V2Ir in I4/mmm | HSE06 | calculated bandgap 0.00 eV; vs measured: V2Ir (phase not stated): band gap = 0 eV (a metal, no gap)
intermetallic CaMg₂Ir in Cmcm, #63, biaxially strained by -0.5% in the (001) plane | PBEsol | calculated bandgap 0.00 eV
intermetallic CoAu₄Cu₃ in P3m1, #156 | PBEsol+DMFT | calculated bandgap 0.00 eV
Nb2MoIr3Co6 in Pmmm, -2.4% biaxial strain in the (001) plane | PBEsol | calculated bandgap 0.00 eV
Ga₄P₃As in R3m, #160 | HSE06 | calculated bandgap 2.05 eV; vs measured: GaP0.75As0.25 (alloy, F-43m): band gap = 2.12 eV (300 K, indirect, single-crystal epitaxial film, optical measurement)
intermetallic La₃NiGa₅ in P-62m, #189 | PBEsol | calculated bandgap 0.00 eV
1T-NbSe₂ in P-3m1, #164, +2.4% [11-20] uniaxial strain | r2SCAN+D3(BJ) | calculated bandgap 0.00 eV; vs measured: unstrained NbSe2 (P63/mmc): band gap = 0 eV (a metal, no gap)
Ni₆BBi₂ in Fm-3m, #225, +1% [110] uniaxial strain | r2SCAN | calculated bandgap 0.00 eV
In₄NP₂As in P3m1, #156 | optPBE-vdW | calculated bandgap 0.00 eV
LaAgF₄ (lanthanum silver fluoride) in P4/mmm, #123 | DD-r2SCANH | calculated bandgap 6.89 eV
C₇H₁₀Se₅ in P1, #1 | GAM | calculated bandgap 1.38 eV
AlPSe in P2₁/m, #11 | HSE06+D3 | calculated bandgap 1.57 eV